According to r2SCAN+rVV10, amorphous Sb20Si16Se64 (remark: a learned potential made the glass; this method failed its lab check; its conductivities tend to be low) has a κ at room temperature in the Allen-Feldman model of 0.143 W m-1 K-1 and a D_th at room temperature of 0.114 mm²/s. At the r2SCAN+rVV10 level, amorphous Hf80Y11Ti9 oxide (remark: a learned potential made the glass) shows a minimum thermal conductivity at room temperature (Cahill-Pohl model) of 0.88 W m-1 K-1, a Cahill-Pohl minimum thermal conductivity at high temperature of 0.97 W m-1 K-1, a speed of sound (longitudinal) of 4.55 km s⁻¹ and a v_T of 2.37 km s⁻¹. According to r2SCAN+rVV10, 83.7ZnO·16.3Al2O3 glass (remark: a learned potential made the glass; this method failed its lab check; its conductivities tend to be low) has an Allen-Feldman thermal conductivity at 100 K of 0.427 W m-1 K-1, an Allen-Feldman thermal conductivity at 150 K of 0.555 W m-1 K-1, an Allen-Feldman thermal conductivity at 200 K of 0.643 W m-1 K-1, an Allen-Feldman thermal conductivity at 250 K of 0.704 W m-1 K-1, an Allen-Feldman thermal conductivity at 400 K of 0.801 W m-1 K-1 and an Allen-Feldman thermal conductivity at 500 K of 0.831 W m-1 K-1. According to r2SCAN, Fe61Hf19B20 glass (remark: a learned potential made the glass) has a harmonic phonon specific heat at 100 K of 0.174 J/g·K, a harmonic phonon specific heat at 150 K of 0.235 J/g·K, a harmonic phonon specific heat at 200 K of 0.272 J/g·K, a harmonic phonon specific heat at 250 K of 0.295 J/g·K, a harmonic phonon specific heat at room temperature of 0.310 J/g·K and a harmonic phonon specific heat at 400 K of 0.328 J/g·K. At the r2SCAN+rVV10 level, 75HfO2·21.9La2O3·3.1Al2O3 glass (remark: a learned potential made the glass) shows a mass density (ρ) of 7.973 g/cm3, a modulus of elasticity of 113.990 GPa, an avg. CN of cations of 6.493, a mean nearest-neighbour bond distance of 2.247 angstrom and a formation energy of -3.735 eV per atom. At the r2SCAN+rVV10 level, Si0.6Al0.4O1.518N0.188 glass (remark: a learned potential made the glass; this method failed its lab check; its conductivities tend to be low) shows an Allen-Feldman thermal conductivity at 100 K of 0.471 W m-1 K-1, an Allen-Feldman thermal conductivity at 150 K of 0.688 W m-1 K-1, an Allen-Feldman thermal conductivity at 200 K of 0.845 W m-1 K-1, an Allen-Feldman thermal conductivity at 250 K of 0.959 W m-1 K-1, an Allen-Feldman thermal conductivity at 400 K of 1.16 W m-1 K-1 and an Allen-Feldman thermal conductivity at 500 K of 1.23 W m-1 K-1. According to r2SCAN+rVV10, Ge27Sb25Se24S24 glass (remark: a learned potential made the glass) has a harmonic phonon specific heat at 100 K of 0.217 J/g·K, a harmonic phonon specific heat at 150 K of 0.262 J/g·K, a harmonic phonon specific heat at 200 K of 0.285 J/g·K, a harmonic phonon specific heat at 250 K of 0.298 J/g·K, a harmonic phonon specific heat at room temperature of 0.305 J/g·K and a harmonic phonon specific heat at 400 K of 0.314 J/g·K. At the r2SCAN+rVV10 level, amorphous Sb32As21Te47 (remark: a learned potential made the glass; this method failed its lab check; its conductivities tend to be low) shows a κ at room temperature in the Allen-Feldman model of 0.158 W m-1 K-1 and a D_th at room temperature of 0.128 mm²/s.